Calculated properties

According to DFT-r2SCAN, heavily doped InP (F-43m) with 3.12% substitution of In by Ti ([Ti] = 6.1×10²⁰ cm⁻³) (periodic array of neutral dopants, at the undoped r2SCAN+rVV10 lattice, site symmetry -42m, no spin-orbit coupling) (remark: not checked against measurements; another form is close in energy, and other methods may prefer it) has a total moment μ_tot per dopant of 1 μB, a Ti local moment of 0.80 μB and a magnetic moment on the nearest neighbors of Ti of -0.06 μB. At the HSE06 on r2SCAN geometries level, an O atom (of a hydroxyl; neighbours In at 2.14 Å (which has 5 O), In at 2.20 Å (6 O); H at 0.977 Å; 0.98 Å from the defect) at interstitial H (charge +1; as a hydroxyl; nearest metals In at 2.6 Å, Ga at 2.7 Å, In at 2.7 Å, In at 3.3 Å and In at 3.4 Å) in amorphous oxide with a metal composition of In:Ga:Zn = 10:1:1 (remark: such values missed their lab check; a learned potential made the glass; includes a lasting rearrangement of the glass) shows a NQCC C_Q for ¹⁷O of 7.50 MHz and a quadrupolar asymmetry of 0.55. At the HSE06 on r2SCAN geometries level, a Zn atom (bonded to 4 O; 3.75 Å from the defect) at an O vacancy (charge +2; the missing O was bonded to 4 In; nearest metals In at 2.2 Å, In at 2.3 Å, In at 2.4 Å, In at 2.8 Å and Zn at 3.2 Å) in amorphous In-Zn oxide (In:Zn = 1:1) (remark: such values missed their lab check; a learned potential made the glass) shows a ⁶⁷Zn NQCC (C_Q) of 18.4 MHz. According to PBEsol on HSE06 geometries, a Mo_Ga center in β-Ga₂O₃ (charge +2, spin 1/2, on the Ga site with 6 O at a mean 2.00 Å, about Cs symmetry, nucleus: Mo with 6 O at 1.90 to 2.09 Å, part of the defect and with the most spin) (remark: not checked against measurements) has an eQV_zz/h for ⁹⁵Mo of -3.70 MHz. At the DFT-r2SCAN level, a Re_Ti center in rutile (TiO₂) (net spin 1 μB at charge +2 and 2 μB at charge +1, in a metastable form at charge +1) (remark: depends on the cell's size; the host also self-traps holes; such values missed their lab check) shows a FWHM at 0 K of the luminescence from hole capture by a centre of charge +1 of 0.50 eV. At the PBEsol on HSE06 geometries level, the Cl_C–B_C complex in 4H-SiC (4H polytype, charge +1, spin 1/2, on the hexagonal site of C and the quasi-cubic site of C, about Cs symmetry, nucleus: Si with 3 C at 1.83 to 1.84 Å, 1 Cl at 2.49 Å and 3 Si at 2.61 to 2.62 Å, with the most spin) shows a spin-up minus spin-down electron count in the atom's Voronoi cell of 0.281 electrons. At the PBEsol on HSE06 geometries level, the V_Ga–Be_Ga complex in wurtzite GaN (charge -1, spin 3/2, about C1 symmetry, nucleus: Ga with 4 N at 1.93 to 1.95 Å, 3.93 Å from the atom with the most spin) shows a spin-up minus spin-down electron count in the atom's Voronoi cell of 0.001 electrons. According to r2SCAN ΔSCF on r2SCAN+rVV10 geometries, a surface W atom (bonded to H and 10 W; level with the adsorbate-free surface's top heavy atom; one of 2 alike) beside the adsorbed product of the step NH3 → NH2* + H* (NH3 dissociates at a bond to H) on bare W(110) (coverage 0.88 per nm²) (remark: its lab check passed, but had no case like this; the product may have lower forms) has a BE(W 4f7/2) relative to the Fermi edge with single-line experimental calibration of 31.17 eV, a W 4f7/2 chemical shift referenced to the substrate's own W 4f7/2 line of -0.22 eV, an initial-state contribution to the W 4f7/2 core-level shift relative to the substrate peak of -0.07 eV and a W 4f7/2 core-level shift from the substrate line (final-state part only) of -0.15 eV. According to LAK on r2SCAN geometries, an O atom (bonded to 2 In and 2 Zn; 3.03 Å from the defect) at an O vacancy (charge +2; the missing O was bonded to 4 Zn; nearest metals Zn at 2.2 Å, Zn at 2.2 Å, Zn at 2.3 Å, Zn at 2.6 Å and In at 2.9 Å) in amorphous oxide of In and Zn in the atomic ratio 1:5 (remark: such values missed their lab check; a learned potential made the glass) has a NQCC C_Q for ¹⁷O of -1.30 MHz. At the LAK on r2SCAN geometries level, Be-doped Si₃Ge (P-4m2, 6.25% of Ge sites substituted, 7.5×10²⁰ cm⁻³) (ordered alloy, periodic array of neutral dopants, at the undoped r2SCAN lattice, no spin-orbit coupling) (remark: not checked against measurements) shows a ratio of doped to pristine band group velocity at the Fermi level, with supercell folding corrected for of 0.98, a spectral weight of the unfolded band at the Fermi surface of 81 %, a beryllium admixture in the band at the Fermi energy of 6.0 % and a fraction of the band on the replaced host atom prior to doping, at the Fermi surface of 2.1 %. At the r2SCAN+rVV10//rev-vdW-DF2 level, HCHO on the Ru(0001) surface at a cod precoverage of 1.3 molecules nm⁻² (1.59 nm² cell, cod: 1,5-cyclooctadiene) (remark: the same calculation in rev-vdW-DF2 missed its lab check on clean surfaces) shows an adsorption energy, with more negative values meaning stronger binding of -1.65 eV. At the HSE06 ΔSCF on r2SCAN+rVV10 geometries level, a C atom (in C3H8AlO2; bonded to H, O and 2 C) of the adsorbed product of the step O-AlMe(OiPr)* + H2O → O-Al(OH)(OiPr)* + CH4 (earlier: AlMe2(OiPr) monomer binds at O-H and loses Me as CH4) on hydroxylated monoclinic HfO2(-111), with 2.3 terminal OH and 2.3 bridging OH per nm² (coverage 0.76 per nm²) (remark: not checked against measurements; the product may have lower forms) shows a C 1s core-level shift with respect to C bound to H, O and 2 C in gas-phase dimethylaluminum isopropoxide of -0.28 eV. At the DFT-r2SCAN level, an O atom (bonded to 2 In and 1 Ga; 3.03 Å from the defect) at interstitial H (charge -1; as H on metal; nearest metals Ga at 1.6 Å, In at 2.1 Å, Zn at 2.9 Å, Zn at 3.4 Å and Zn at 3.4 Å) in amorphous oxide with a metal composition of In:Ga:Zn = 1:2:1 (remark: not checked against measurements; a learned potential made the glass; usually not the lowest form at this charge; includes a lasting rearrangement of the glass; without the cell's charged background, about 0.2 eV higher per unit of positive charge; with the core hole its sign may differ) shows an O 1s XPS binding energy shift (initial-state approximation) referenced to the mean of all O sites in the defect-free film of 0.46 eV and an initial-state ΔBE(O 1s) vs. the same atom without the defect of -0.03 eV. At the PBEsol ΔSCF on r2SCAN+rVV10 geometries level, an F atom (in ClF; bonded to Cl; accepting an H bond from O) of reacted ClF3 (split into ClF2O (with O from the slab, on In) and F (on In)) on amorphous InGaZnO4 with 6.9 OH per nm² (coverage 0.86 per nm²) (remark: not checked against measurements; one small patch, and a learned potential made the glass; the surface is metastable, as it has a lower form; other products may be lower; less sure, as electrons probably drifted into a level that the hole pulls down) shows a core-level F 1s binding-energy shift relative to F bonded to Cl in gaseous ClF₃, a mean over 3 such atoms of -3.92 eV. At the TASK on r2SCAN geometries level, antimony-doped c-SrTiO₃ (Pm-3m) (Sb on 12.5% of Ti sites, 2.1×10²¹ Sb atoms per cm³) (periodic array of neutral dopants, at the undoped r2SCAN lattice, no spin-orbit coupling) (remark: not checked against measurements; forms that distort the whole host were lower) shows a ΔE of the lowest split CBM level (doped minus undoped) of 0.205 eV, a spectral weight of the lowest level formed by splitting of the conduction band edge E_c of 70 %, a doping-induced energy shift of the second level from the bottom of the split CB edge manifold of 0.535 eV and a CB-edge spectral weight in the 2nd-lowest split level of 22 %. At the G0W0@r2SCAN + r2SCAN relaxation energies level, a Mo_Al center in Al1 In1 P2 [No. 115] (remark: less sure for a partly filled d or f shell; not converged with the cell's size; not checked against measurements) shows a (0/-) level relative to the valence band maximum of 1.88 eV. According to DD-PBE0, H interstitial in amorphous In-Ti-O (In:Ti = 5:1) (remark: a learned potential made the glass; not checked against measurements; leaves out levels buried in the valence band; some of its traps are shallow in r2SCAN, and may ionise in a larger cell) has a σ across sites of the filled Kohn–Sham defect level (charge -1), hydroxyl with a trapped electron pair of 0.37 eV. According to DFT-PBEsol, randomly distributed substitutional Hf on Ti sites in Si2 Ti1 [No. 70] (24.8 per 100 lattice sites, or 74% of the Ti sites) has a r.m.s. atomic displacement √⟨u²⟩ relative to the lattice sites of 0.05 Å and an ε₁,max over all cells, relative to the perfect crystal at equal volume, ±2 points of 0.5 %. According to LC-ωPBE-D3(BJ)/SMD//B3LYP-D4, aqueous Si-O scission with F⁻ as the etching species (Si(OSiH₃)F₂-OSiH₃ cluster for SiO₂) (2 further explicit waters, etchant at 1 mol/L, a second alternative to the lowest path found, associative path) (remark: this method missed its lab check; rough, as a constrained structure stands in for a saddle) has an activation free energy at 25 °C (largest rise from the reactants or any earlier minimum) of 61.6 kJ mol⁻¹. At the DFT-HSE06 level, a Ga_Ge center in rutile GeO₂ (charge 0, spin 1/2, about Cs symmetry, nucleus: O with 3 Ge at 1.86 to 1.92 Å, 2.66 Å from the atom with the most spin, mean of 2 alike) shows a ¹⁷O A-tensor eigenvalue of smallest magnitude of 2.25 MHz, a ¹⁷O principal hyperfine coupling constant (middle by magnitude) of 2.58 MHz, an oxygen-17 hyperfine interaction tensor eigenvalue farthest from zero of -9.45 MHz and a core-polarisation term of the isotropic ¹⁷O HFCC of 2.92 MHz. At the DFT-r2SCAN level, N on O's site near the interface of monoclinic HfO2(001) on amorphous SiO2 (0.5 Å into the monoclinic HfO2 from interface 2, at a site bonded to 2 Hf + 1 Si) (remark: one site in one model; involves a charge at which the stack's own anions bond to each other; the same calculation in HSE06 missed its lab check) shows a defect level (+2/+1) measured from the valence band edge of monoclinic HfO₂ of 0.30 eV and a defect level (+1/0) measured from the valence band edge of monoclinic HfO₂ of 0.10 eV. According to binary-encounter-Bethe (BEB) theory on G0W0 levels//ωB97X-D3(BJ), gaseous Al(acac) (name: (acetylacetonato)aluminium) (remark: not checked against measurements) has a σ_ion (total, electron impact, 50 eV) of 17.9 Å², a σ_ion (total, electron impact, 70 eV) of 18.8 Å², a σ_ion (total, electron impact, 100 eV) of 18.2 Å², a σ_ion (total, electron impact, 200 eV) of 14.5 Å², a σ_ion (total, electron impact, 500 eV) of 8.52 Å² and a σ_ion (total, electron impact, 1000 eV) of 5.17 Å². According to HSE06 ΔSCF on r2SCAN geometries, the Te_As–Be_Ga complex in CuAu-I ordered InGaAs₂ [No. 115] (In and Ga in alternate (001) planes (the real alloy is mostly random), charge 0, atom: Te with 1 Be at 2.56 Å, 1 Ga at 2.72 Å and 2 In at 2.84 Å, part of the defect) (remark: such values missed their lab check, which had only other elements; one k-point can split like atoms by about 0.3 eV) has a Te 3d core-level shift with respect to Te_As in the +1 charge state of -0.31 eV. According to harmonic transition-state theory on optB88-vdW//rev-vdW-DF2, the reaction TiCpCl3* → Ti(cyclo[CCHCHCHCH])Cl3* + H* on Al-terminated γ-TiAl(110) precovered with 6.6 H per nm² (1.37 nm² cell) (remark: the same calculation in rev-vdW-DF2 missed its lab check on clean surfaces' barriers; the layer has a lower arrangement that the search missed; counts from the reactant's rearranged layer; the top may be too high, as its layer is in a higher form than the reactant's; may be too fast, as any rise to the separated fragments isn't counted) has a common logarithm of the reaction probability per surface collision from the gas phase at 300 °C, layer blocking not included of -0.1. According to DFT-r2SCAN, an O atom (bonded to 3 In; 2.59 Å from the defect) at interstitial H (charge +1; as a hydroxyl; nearest metals In at 2.5 Å, Ga at 2.6 Å, In at 2.7 Å, In at 2.7 Å and In at 2.7 Å) in amorphous In-Ga-Zn oxide (In:Ga:Zn = 3:1:1) (remark: not checked against measurements; a learned potential made the glass; without the cell's charged background, about 0.2 eV higher per unit of positive charge; with the core hole its sign may differ) has an O 1s XPS binding energy shift (initial-state approximation) referenced to the mean of all O sites in the defect-free film of 0.28 eV and an initial-state ΔBE(O 1s) vs. the same atom without the defect of 0.23 eV. According to HSE06-D3(BJ)//r2SCAN+rVV10, the etch step (*N)2SiF2 + HCl(g) → (*N)SiClF2 + *NH (HCl breaking the Si-N back bond; once the site has reacted with 1 HF; the site also has a dative bond to *NH2) on β-Si₃N₄(0001) (F: 6.0 nm⁻², NH: 6.0 nm⁻²) (1.50 nm² cell) (remark: not checked against measurements) has a reactant adsorption energy (negative if bound) of -0.35 eV. According to DD-RSH-CAM, a Siᵢ center in Al1 As8 Ga7 [No. 216] (an ordered alloy) (remark: a charge may not be stable; a lower state may be missing; the guest may have taken a host atom's site; spin-orbit coupling matters here, and is left out; this method missed its lab check) has a (4+/2+) level relative to the valence band maximum of 0.03 eV and a (4+/2+) level's depth below the conduction band minimum of 1.68 eV. According to rev-vdW-DF2 + harmonic transition-state theory, subsurface N migration toward the (111) surface of Mo (the most weakly bound atom of an adsorbed layer of 9.7 N atoms/nm² (5 per cell), with the others left on the surface, from its most stable site up to 2.15 Å deep to that on the surface) (remark: not checked against measurements; the layer reconstructs the surface, and other reconstructions may be lower; metastable, as a structure with one of the layer's atoms under the surface lies lower; a whole plane shifted sideways, so it may depend on the slab's size; rough, as the saddle is mainly a motion of other atoms; the saddle leads to a state with another adatom moved) has a lg(k/s⁻¹) at 200 °C of -0.2, a lg(k/s⁻¹) at 300 °C of 2.1 and a lg(k/s⁻¹) at 400 °C of 3.7. At the rev-vdW-DF2 level, CH₃C(CH)CH₃/RuAl(110) with mixed Al/Ru termination shows a d(C_ads–Ru_surf), shortest of 2.09 Å, a d(C_ads–Al_surf), shortest of 2.20 Å and a longest C-C bond length in the adsorbate of 1.52 Å. According to TASK, Ga_As near the interface of pseudomorphic In₀.₅Ga₀.₅As on InP(001) (1.0 Å into the In0.5Ga0.5As from interface 1, at a site bonded to 1 Ga + 3 In) (remark: one site in one model; one charge is only metastable; not converged with the cell's size; the same calculation in HSE06 missed its lab check) has a thermodynamic charge transition level ε(+2/+1) referenced to the In₀.₅Ga₀.₅As valence band maximum of -0.45 eV and a thermodynamic charge transition level ε(+1/0) referenced to the In₀.₅Ga₀.₅As valence band maximum of -0.21 eV. According to r2SCAN molecular dynamics, one impact of a neutral 35 eV Ar atom on initially bare Si(100), with buckled dimers (p(2×2)), after adding 10.2 Cl per nm² (incident along the normal, aimed at a point 0.1 Å from the middle of the widest gap between the top atoms, on a line that passes 0.29 Å from Cl 1.1 Å below the top and 0.60 Å from Si 3.0 Å below the top, slab at 0 K) (remark: one trajectory, not a mean) has an Ar projectile depth at deepest penetration (from the topmost host atom, positive downward) of 0.18 Å, a r_min(projectile–Cl) over the trajectory of 1.48 Å, a r_min(projectile–Si) over the trajectory of 3.07 Å, a maximum Si recoil energy in the slab of 7.85 eV and a maximum Cl recoil energy in the slab of 21.45 eV. According to HISS, a Nᵢ center in alpha-Al₂O₃ (net spin 2 μB at charge +1 and 1 μB at charge 0) (remark: the same atoms are lower as another defect; one vibration describes it poorly; such barriers missed their lab check, and real ones can be far lower) has a classical hole capture barrier at charge 0 from the configuration coordinate diagram of 0.54 eV and a Marcus activation energy for hole capture by the defect in charge state 0 of 0.11 eV.